Calculated properties

- Rb2NaInI4 (space group P2/m), +0.75% biaxial strain in the (100) plane: r2SCAN theoretical band gap 3.10 eV